Computed values

Task: estimate the DFT-r2SCAN result for ZrRhGa in P-62m.
Answer: center of gravity of the occupied Rh d-projected DOS -2.97 eV

Task: estimate the DFT-r2SCAN result for RhAsTe in P213.
Answer: center of gravity of the occupied Rh d-projected DOS -2.67 eV

Q: What does DFT-r2SCAN give for Ta2ReRh in Fm-3m?
A: The center of gravity of the occupied Rh d-projected DOS is -3.77 eV.